Computed values

## zinc-blende HgO
rev-vdW-DF2 results
remark: doubtful
relative energy vs. the Pnma polymorph: 133.5 meV per atom

## CsCl-type CaCd
HSE06 results
remark: doubtful: it includes the strain energy of another functional's geometry
relative energy vs. the Pnma polymorph: -26.47 meV per atom

## ZrAuSn [#186]
revTPSS results
remark: doubtful: it includes the strain energy of another functional's geometry
relative energy vs. the Pnma polymorph: 13.71 meV per atom

## IrGa [#166]
HSE06 results
remark: doubtful: it includes the strain energy of another functional's geometry
relative energy vs. the Pnma polymorph: 39.74 meV per atom

## CsCl-type FeAl
WC results
remark: doubtful: it includes the strain energy of another functional's geometry
relative energy vs. the Pnma polymorph: -44.63 meV per atom

## HgCl2 [#164]
LDA results
remark: doubtful: it includes the strain energy of another functional's geometry
relative energy vs. the Pnma polymorph: -51.26 meV per atom

## B20 RhGe
r2SCAN+rVV10 results
remark: doubtful: it includes the strain energy of another functional's geometry
relative energy vs. the Pnma polymorph: 62.79 meV per atom

## ZrGe [#216]
r2SCAN results
relative energy vs. the Pnma polymorph: 994.4 meV per atom

## half-Heusler TiPdGe
revTPSS results
relative energy vs. the Pnma polymorph: 196.7 meV per atom

## Ni2Ge [#189]
MS1 results
remark: doubtful: it includes the strain energy of another functional's geometry
relative energy vs. the Pnma polymorph: 3.01 meV per atom

## HfSi [#216]
MACE-MPA-0 (machine-learned potential) results
relative energy vs. the Pnma polymorph: 1336 meV per atom

## ZrRuSi [#44]
LAK results
remark: doubtful: it includes the strain energy of another functional's geometry
relative energy vs. the Pnma polymorph: 285.2 meV per atom